Calculated properties

We ran OFR2 on Mo2Ta2W5 in Immm (remark: doubtful: it includes the strain energy of another functional's geometry) and found that its mixing enthalpy with respect to I4/mmm W5Mo4 and I4/mmm W5Ta4 is -71.67 meV per atom.